Simulation summary

According to PBEsol ΔSCF on r2SCAN+rVV10 geometries, an N atom (in C12H29N3Ta; bonded to C and Ta) of the adsorbed product of the step O-H* + Ta(NtBu)(NEt2)3 → O-Ta(NtBu)(NEt2)2* + HNEt2 on hydroxylated m-ZrO2(001) slab with 7.5 bridge-bonded OH per nm² of surface (surface coverage 0.93 nm⁻²) (remark: its lab check passed, but had no case like this; the product may have lower forms) has a N 1s BE (vs. E_vac of the adsorbate-free surface, one-point calibration to experiment) of 401.49 eV.

At the r2SCAN ΔSCF level, an added O atom (bonded to 1 Al at 1.82 Å and 2 Hf at 2.00 to 2.13 Å; 1.8 Å into the amorphous HfO2 from the electrode's outer plane) at interstitial O (1.8 Å into the amorphous HfO2 from the electrode's outer plane) in a stack of amorphous HfO2 sandwiched between Ti3AlC(001) electrodes (remark: atoms' shifts narrowly missed their lab check; one small model of the interface; the stack's own moments are left out; the oxide's binding energies are probably too high) shows a Fermi-level-referenced O 1s binding energy (calibrated with one measured line) of 531.02 eV.

At the rev-vdW-DF2 level, the splitting of surface-bound CH3CH(CH3)OH into surface-bound CH3C(CH3)OH and H on the iridium (111) surface already carrying 1.9 ethylcyclopentadienyl ligands per square nanometer (in-plane cell area 1.61 nm²) shows a C-H separation at the saddle point for the dissociating bond of 1.63 Å, a magnitude of the imaginary frequency at the transition state in the rigid-slab approximation of 801 cm^-1, a net atomic Bader charges summed over the adsorbate in the transition state of 0.05 e and a ΔZPE‡ (forward) of -0.18 eV.

According to HSE06, the F–C complex (F_{i}–C_{i}) in Si (spin-polarized, total moment 1 μB at charge state 0 and 0 μB at charge state -1) (remark: such energies were too low in their lab check) has a vertical emission energy for radiative electron capture at charge state 0 of 0.29 eV, a vertical electron photoionization energy of the defect in charge state -1 of 0.50 eV, a vertical photoluminescence energy for hole capture at charge -1 of 0.64 eV and a vertical valence-band-to-defect transition energy, initial charge 0 of 0.85 eV.

At the DD-PBE0 on r2SCAN geometries level, an extra Mn atom in porous OSG (SiCOH) with CH3:Si = 2:3 (ground-state site in each structural model, averaged over models) (remark: not checked against measurements; the glass is a bond-switching model) shows a double donor level (2+/+) above Ev of 5.41 eV and a donor level (+/0) above Ev of 6.10 eV.

According to LAK on r2SCAN geometries, an O atom (bonded to 4 In; 3.16 Å from the defect) at interstitial H (charge +1; as a hydroxyl; nearest metals Zn at 2.4 Å, In at 2.5 Å, Zn at 2.5 Å, In at 2.9 Å and Zn at 3.1 Å) in amorphous In-Zn-O with In:Zn = 2:1 (remark: such values missed their lab check; a learned potential made the glass) has a ¹⁷O quadrupole coupling constant (C_Q) of -1.50 MHz.

At the rev-vdW-DF2//r2SCAN+rVV10 level, the ligand transfer Cl* + Htfac → tfac* + HCl (tfac = trifluoroacetylacetonate), which hands tfac to a top Mg atom (originally bonded to 5 Cl) on MgCl2(10-14) (1.56 nm² cell) (remark: not checked against measurements) shows an E_ads of the reactant prior to reaction (more negative = stronger binding) of -0.90 eV, a ΔE (separated reactants → separated products) of -0.06 eV and an energy of the adsorbed product state with respect to the separated reactants of 0.17 eV.

At the HSE06 level, Ta in an interstitial position (Ta_{i}) in β-Si3N4 (space group P63/m) (total spin moment of 1 μB in the 0 charge state and 0 μB in the -1 charge state, with a metastable structure in the -1 charge state) (remark: one charge is never the lowest (negative U)) shows an acceptor ionization energy (0/-) of 5.22 eV and an acceptor level (0/-) below Ec of 0.55 eV.

According to LAK on r2SCAN geometries, an O atom (neighbours Zn at 1.91 Å (which has 3 O), In at 2.06 Å (4 O), In at 2.29 Å (6 O); 1.98 Å from the defect) with the most spin in its sphere at an O vacancy with one H 3.8 Å away (charge 0; as H on metal; the missing O was bonded to 1 In and 2 Zn; the metals nearest to the vacant site are Zn at 1.8 Å, In at 1.9 Å, Zn at 2.1 Å, Zn at 2.5 Å and Zn at 3.2 Å) in amorphous InGaZnO4 of low density (5.24 g/cm³) (remark: a learned potential made the glass; this form is never the stable one in HSE06) has a s-projected atomic spin population (PAW sphere) of 0.008 electrons and a spin-up minus spin-down p occupancy of the atom's PAW sphere of 0.127 electrons.

At the rev-vdW-DF2 level, the reaction Ni(tmeda)Cl* → Ni(tmeda)* + Cl* on Ni/Si-terminated NiSi(010) (axes b < a < c) (tmeda: tetramethylethylenediamine) (remark: this method puts whole depositions too far uphill) shows a ΔE_rxn (species adsorbed separately) of -0.63 eV.

At the DD-RSH-CAM level, Gd replacing Al (GdAl) in yttrium aluminum garnet (Al5Y3O12) (site 16a, first coordination shell 6 × O, average site–O distance 1.92 Å) (remark: this charge state isn't settled) shows a r_min(Gd–O), charge state q = +2 of 2.15 Å, a displacement of Gd from the lattice site in charge state +2 of 0.11 Å, a r_min(Gd–O), charge state q = 0 of 2.22 Å and a displacement of Gd from the lattice site in charge state 0 of 0.00 Å.

According to HSE06, Sc replacing Si (ScSi) in Si2N2O (space group Cmc21) (charge +1, spin 1, about C1 symmetry, nucleus: Si with 1 O at 1.61 Å and 3 N at 1.71 to 1.75 Å, 1.75 Å from the atom with the most spin) (remark: the isotropic part lacks core polarization) has a smallest-magnitude principal value of the ²⁹Si hyperfine tensor of 13.7 MHz, a median-magnitude eigenvalue of A(²⁹Si) of 14.2 MHz and a ²⁹Si HF tensor principal value Aii (largest in magnitude) of 14.4 MHz.

At the HSE06 level, an Si₂=N• dangling bond with added F near the polar-face Si3N4/GaN interface (1.8 Å deep in a-Si3N4 on N-face GaN (000-1), interface 2) (remark: one site in one model; the site was built around H, so may be tight; a lower structure may be missing; the passivant doesn't stay bonded at the defect; the defect moves or rebonds away from this site; not checked against measurements) shows a binding energy of F relative to an interstitial F 4.7 Å into the amorphous Si3N4, EF at the GaN midgap (positive = bound) of 0.59 eV and a F binding energy (positive if bound) relative to interstitial F 4.7 Å into amorphous Si3N4, Fermi level at the CBM of GaN of 0.41 eV.

According to r2SCAN on HSE06 geometries, Ir in an interstitial position (Ir_{i}) in corundum (Al2O3) (charge -2, spin 1/2, about C1 symmetry, nucleus: Al with 4 O at 1.76 to 1.90 Å and 1 Ir at 2.25 Å, 2.25 Å from the atom with the most spin) (remark: a lower, rearranged state exists; the isotropic part lacks core polarization) has an isotropic hyperfine parameter a for ²⁷Al of -2.49 MHz and a b(²⁷Al) = (A∥ − A_iso)/2 of 1.39 MHz.

At the ωB97X-D3(BJ) level, the gas-phase protolysis Co(EtCp)2 + HCOOH → Co(EtCp)(HCOO) + EtCpH (EtCpH: 1-ethylcyclopentadiene) shows a d(Co-C) for the reacting bond of reactant 1 of 2.08 Å, a MBO(Co–C) for the reacting bond in the first reactant of 2.16, a Co Hirshfeld charge (first reactant) of 0.11 e, an internuclear distance of the reacting H–O bond in the second reactant of 0.97 Å and a Mayer bond order (MBO) of the reactive H–O bond in the second reactant of 0.95.

According to PBEsol, a single Fe adatom at a close-packed step of W(110) (remark: the same calculation in r2SCAN+rVV10 missed its lab check on barriers) has an upper-terrace diffusion barrier (hopping) of 0.615 eV, a ledge diffusion barrier, hopping at the foot of the step of 0.566 eV, a descent saddle-point energy for the hop mechanism, relative to the upper-edge adsorption site of 1.130 eV, an ESB for a descending hop (descent transition state relative to terrace transition state) of 0.810 eV, a descent saddle-point energy for the exchange mechanism, relative to the upper-edge adsorption site of 1.322 eV and a Schwoebel barrier for exchange at the step edge (descent saddle less terrace saddle) of 1.003 eV.